Simulation summary

DFT-r2SCAN predicts that Be substituting for Sn in ilmenite cadmium metastannate (No. 148) (sublattice concentration 1/8) has a total spin magnetic moment of the cell of 2 Bohr magnetons and a largest atomic spin magnetic moment of 0.540 Bohr magnetons.
DFT-r2SCAN gives Li substituting for Zr in c-Zr3N4 (I-43d) (1 in 12) (remark: doubtful) a total spin magnetic moment of the cell of 0.264 Bohr magnetons and a largest atomic spin magnetic moment of 0.053 Bohr magnetons.
DFT-HSE06 predicts that a neutral Te antisite on the Si site (4-fold site) in a sheet of silicon telluride (Si2Te3) (supercell size: 30 atoms) has a DOS within ~0.4 eV of E_F of 0.258 states/eV per atom.
DFT-r2SCAN gives a (001)-oriented NiTi2O5 surface (No. 63) (film thickness 4.9 Å) an electron affinity χ of 3.01 eV.
r2SCAN+rVV10 predicts that a neutral native Pt interstitial in V2Pt3Se5Te5 (No. 1) (30-atom supercell, elemental reference states) (remark: doubtful: it includes the strain energy of another functional's geometry) has a defect formation energy of 0.47 eV.
r2SCANh predicts that a neutral vacancy on the O sublattice (site 5 of 5) in H2CuSeO5 (No. 2) (supercell size: 36 atoms) has a calculated energy of the lowest unoccupied state relative to the highest occupied state of 2.346 eV, a total spin magnetic moment of the cell of 4 Bohr magnetons and a largest atomic spin magnetic moment of 0.788 Bohr magnetons.
PET-OMat-S (machine-learned potential) gives Fe substituting for Ni in Nb3Ni (No. 223) (sublattice concentration 1/8) a substitution energy of 0.26 eV.
DFT-r2SCAN predicts that ordered In0.6Al0.4P0.6Sb0.4 (No. 8) has an atomic volume of 27.1 Å³ per atom.
r2SCAN+SOC predicts that Ba2Pt4Cu5Au (No. 65) has an E_form of -0.33 eV per atom.
MGGAC gives a sheet of At (Cmce) (4 layers) an electron affinity χ of 4.64 eV.
HSE03 predicts that Si substituting for Ga (7-fold site) in Ba4Ga2O (No. 11) (sublattice concentration 1/8) has a DOS within ~0.4 eV of E_F of 0.645 states/eV per atom.
sX-LDA gives the (100) surface of RbAuSeS2 (C2/c) (9.1 Å film) (remark: doubtful: the cells may differ in a second way, such as a distortion that only some of them made, so their differences needn't come from the stated change) a calculated band gap E_g of 2.11 eV.
DFT-HSE06 gives a neutral vacancy on the Al sublattice (site 2 of 3) in ordered In0.2Ga0.2Al0.6P (No. 1) (supercell size: 40 atoms) a calculated widest band gap in the vicinity of the Fermi level of 1.094 eV, a calculated energy of the lowest unoccupied state relative to the highest occupied state of 0.669 eV, a total spin magnetic moment of the cell of 3 Bohr magnetons and a largest atomic spin magnetic moment of 0.315 Bohr magnetons.
DFT-PBEsol predicts that Sc2BiTe (No. 166) has a DOS within ~0.2 eV of E_F of 0.544 states/eV per atom and an average Fermi velocity of 4.706 10⁵ m/s.
DFT-r2SCAN gives Mn substituting for Al (next to 1 C and 3 N) in Al6C3N2 (R-3m) (1 in 24) a total spin magnetic moment of the cell of 4 Bohr magnetons and a largest atomic spin magnetic moment of 3.742 Bohr magnetons.
DFT-HSE06 predicts that a (100)-oriented slab of PdAuSn6Sb2 (ca. 12 Å thick, in the ordered crystal's own setting) has a work function φ of 4.19 eV.